Computed values

TaSb in #198, in the unit cell of ScSb | PBEsol | average DOS within approximately ±0.2 eV of the Fermi level 0.911 states/eV per atom
Hf2OsIn in #123, in the unit cell of Hf2FeIn | WC | average DOS within approximately ±0.2 eV of the Fermi level 0.736 states/eV per atom
Fe2Co2Al3Si in #123, +2% uniaxial deformation along [001] | PBEsol (remark: doubtful) | average DOS within approximately ±0.2 eV of the Fermi level 0.821 states/eV per atom
NbMoMgC in #164, in the unit cell of NbMoInC | HSEsol | average DOS within approximately ±0.2 eV of the Fermi level 0.492 states/eV per atom
CoGe in #194, wurtzite input cell | LDA | average DOS within approximately ±0.2 eV of the Fermi level 0.965 states/eV per atom | mean magnitude of the group velocity on the Fermi surface 3.132 10⁵ m/s
AuCuO2 in R-3m | PBEsol | average DOS within approximately ±0.2 eV of the Fermi level 0.472 states/eV per atom | mean magnitude of the group velocity on the Fermi surface 3.424 10⁵ m/s
Y2Pt3PdGa2 in P3m1 | rev-vdW-DF2 | average DOS within approximately ±0.2 eV of the Fermi level 0.494 states/eV per atom
Mo2IrO6 in #164, at 7.5 GPa | r2SCAN+SOC (remark: not the ground state) | average DOS within approximately ±0.2 eV of the Fermi level 0.189 states/eV per atom | maximum atom-resolved spin moment 1.765 μB | magnitude of the largest atomic orbital magnetic moment 0.056 μB
Ni3Se2 in #63, in the unit cell of Ni3Te2 | PBEsol | average DOS within approximately ±0.2 eV of the Fermi level 1.057 states/eV per atom
MgAu5Ag2 in #139, under biaxial strain of +1.5% in the (100) plane | MS-B86bl | average DOS within approximately ±0.2 eV of the Fermi level 0.280 states/eV per atom
Cd2Y3 in #123, at 6 GPa | PBEsol | average DOS within approximately ±0.2 eV of the Fermi level 1.278 states/eV per atom
PbHgSeTe in #10 | LDA | average DOS within approximately ±0.2 eV of the Fermi level 0.283 states/eV per atom
Mo2SnS3Se3 in P3m1 | TASK | average DOS within approximately ±0.2 eV of the Fermi level 0.237 states/eV per atom
Mg3Y3PtCuAl in P-6 | PBEsol (remark: doubtful) | average DOS within approximately ±0.2 eV of the Fermi level 0.822 states/eV per atom
Ba2Mn2Rh2As3P in #5, at 3 GPa | optPBE-vdW | average DOS within approximately ±0.2 eV of the Fermi level 0.562 states/eV per atom
IrCu2Al4 in #65 | r2SCAN | average DOS within approximately ±0.2 eV of the Fermi level 0.227 states/eV per atom | G_Hill 96.31 GPa | Young's modulus (Voigt–Reuss–Hill average) 237.9 GPa | Hill-averaged Poisson ratio 0.235 | longitudinal wave speed cL in a polycrystal 6.270 km/s | polycrystalline transverse sound velocity 3.690 km/s
TaCoGa2 in #63 | PBEsol | average DOS within approximately ±0.2 eV of the Fermi level 0.497 states/eV per atom | G_Hill 68.34 GPa | Young's modulus (Voigt–Reuss–Hill average) 182.9 GPa | Hill-averaged Poisson ratio 0.338 | longitudinal wave speed cL in a polycrystal 4.961 km/s | polycrystalline transverse sound velocity 2.454 km/s
Hf3B2 in #127, in the unit cell of Ta3B2 | HSE06 | average DOS within approximately ±0.2 eV of the Fermi level 0.627 states/eV per atom | G_Hill 145.5 GPa | Young's modulus (Voigt–Reuss–Hill average) 372.5 GPa | elastic constant C11 474.4 GPa | elastic constant C12 176.1 GPa | elastic constant C13 210.6 GPa
TiV5 in P-3m1 | SCAN | average DOS within approximately ±0.2 eV of the Fermi level 1.692 states/eV per atom
TaNi7 in #225, +3% uniaxial deformation along [110] | PBEsol | average DOS within approximately ±0.2 eV of the Fermi level 1.271 states/eV per atom | spin polarisation in the vicinity of the Fermi level -24.16 % | maximum atom-resolved spin moment 0.326 μB | strain energy per atom 6.971 meV atom⁻¹ | stress along the uniaxial loading direction (positive for tension) 6.368 GPa
RhCo2CuAl4 in R-3m | r2SCAN | average DOS within approximately ±0.2 eV of the Fermi level 0.601 states/eV per atom
beta-Cr2N, at 12 GPa | r2SCAN | average DOS within approximately ±0.2 eV of the Fermi level 1.000 states/eV per atom
Ti3W in #71 | r2SCAN | average DOS within approximately ±0.2 eV of the Fermi level 1.246 states/eV per atom | mean magnitude of the group velocity on the Fermi surface 2.760 10⁵ m/s | G_Hill 51.52 GPa | Young's modulus (Voigt–Reuss–Hill average) 137.7 GPa | Hill-averaged Poisson ratio 0.336 | longitudinal wave speed cL in a polycrystal 5.067 km/s
Ir2CoAl4 in #123 | MS1 | average DOS within approximately ±0.2 eV of the Fermi level 0.327 states/eV per atom | spin polarisation in the vicinity of the Fermi level 36.00 % | maximum atom-resolved spin moment 0.922 μB
Li8Cu in #139, under biaxial strain of +1% in the (100) plane | PBEsol | average DOS within approximately ±0.2 eV of the Fermi level 0.470 states/eV per atom | strain energy per atom 0.204 meV atom⁻¹ | average in-plane stress (tensile positive) 0.360 GPa
Y3RuZn3Ge2 in #189 | optB88-vdW | average DOS within approximately ±0.2 eV of the Fermi level 0.483 states/eV per atom
ScP in #225, in the unit cell of GaP | PBEsol | average DOS within approximately ±0.2 eV of the Fermi level 0.135 states/eV per atom | G_Hill 76.62 GPa | Young's modulus (Voigt–Reuss–Hill average) 196.0 GPa | elastic constant C11 351.2 GPa | elastic constant C12 45.98 GPa | elastic constant C44 46.42 GPa
V3MoC4 in #123 | PBEsol | average DOS within approximately ±0.2 eV of the Fermi level 0.533 states/eV per atom | G_Hill 216.4 GPa | Young's modulus (Voigt–Reuss–Hill average) 534.3 GPa | elastic constant C11 609.8 GPa | elastic constant C12 247.8 GPa | elastic constant C13 144.4 GPa
La2Rh2PdGe3 in #38 | EV93 | average DOS within approximately ±0.2 eV of the Fermi level 0.492 states/eV per atom
MoP2 in #36, under biaxial strain of +0.8% in the (001) plane | SG4 | average DOS within approximately ±0.2 eV of the Fermi level 0.173 states/eV per atom | strain energy per atom 2.138 meV atom⁻¹ | average in-plane stress (tensile positive) 3.112 GPa
Ta2VWN4 in #156, -3.6% (0001) biaxial strain, out-of-plane dimension fixed | MVS | average DOS within approximately ±0.2 eV of the Fermi level 0.210 states/eV per atom
Pb4Se5S in C2/m | LDA | average DOS within approximately ±0.2 eV of the Fermi level 0.342 states/eV per atom